Computed values

| crystal | space group | functional | remark | ΔE_mix vs. Fdd2 Ag2O3 and Fdd2 Ag2S3 [meV/atom] |
|---|---|---|---|---|
| Ag4S3O3 | P1 | DFT-HSE06 | doubtful: it includes the strain energy of another functional's geometry | 48.65 |
| Ag2SO2 | Fdd2 | TM | doubtful: it includes the strain energy of another functional's geometry | 40.82 |